Calculated properties

Task: estimate the DD-RSH-CAM result for Co on B's site in cubic BAs in F-43m.
Answer: nearest-neighbour distance dNN of Co (neighbour: As), charge 0 2.26 Å, off-centre displacement of the Co atom at charge 0 0.00 Å, nearest-neighbour distance dNN of Co (neighbour: As), charge -1 2.25 Å and off-centre displacement of the Co atom at charge -1 0.01 Å

Task: estimate the r²SCAN+rVV10 result for cobalt replacing indium (Co_In) in zinc blende indium arsenide in #216.
Answer: nearest-neighbour distance dNN of Co (neighbour: As), charge 0 2.41 Å, off-centre displacement of the Co atom at charge 0 0.05 Å, nearest-neighbour distance dNN of Co (neighbour: As), charge -1 2.42 Å and off-centre displacement of the Co atom at charge -1 0.06 Å